Simulation summary

- cubic Rb2LiGaF6 (Fm-3m): N12 static permittivity 9.8
- tetragonal ordered In0.5Ga0.5BN2 (I-42m): PET-OMat-S (machine-learned potential) elastic constant C44 148.3 GPa, Poisson's ratio (Hill average) 0.244, Vickers hardness (empirical estimate) 20.31 GPa, longitudinal speed of sound in a polycrystal 8.282 km/s, transverse speed of sound in a polycrystal 4.817 km/s, elastic Debye temperature 754.2 K
- 3R-silver aluminium oxide: HSE06+BSE binding energy of the lowest direct exciton 0.431 eV, energy of the lowest bright exciton 3.880 eV, refractive index at 589 nm with excitons 2.474
- hexagonal WV4C5 (P-6m2): AM05 (remark: doubtful: it includes the strain energy of another functional's geometry) energy of formation -0.17 eV/atom
- trigonal In4Al2PAs5 (P3m1): TASK mean electron mass 0.10 m_e
- triclinic Ge4S7O (P1): MACE-MPA-0 (machine-learned potential) (remark: without LO-TO splitting) top optical phonon 683 cm-1
- orthorhombic SrCa2SSe2 (Immm), -3.6% (001) biaxial strain, out-of-plane dimension fixed: r2SCAN (remark: without LO-TO splitting) top optical phonon 274 cm-1
- rhombohedral B4PAs2Sb (R3m): MACE-MPA-0 (machine-learned potential) lowest optical phonon at the zone centre (negative if imaginary) 77.11 cm⁻¹
- rhombohedral CoSnCl6 (R-3): r2SCAN energy of formation -1.03 eV/atom
- rhombohedral Ag4CaP2 (R-3m): HSE06 computed band gap 0.00 eV
- orthorhombic Ag2HgSiS2Te2 (Fmm2): r2SCAN energy of formation -0.26 eV/atom
- rhombohedral NiSnF6 (R-3), at a pressure of 10 GPa: HSE06 largest spin moment on one atom 1.797 μB
- tetragonal CsRbHgO2 (I4mm): LAK computed smallest direct gap 2.440 eV
- rhombohedral Zr2InAs (R3m): mBEEF energy of formation -0.75 eV/atom
- orthorhombic Mg2PbSnTe4 (Pmm2): MACE-MPA-0 (machine-learned potential) (remark: without LO-TO splitting) top optical phonon 184 cm-1
- cubic Cu7Co (Fm-3m): PBEsol (remark: not the ground state) volume 11.2 Å³/atom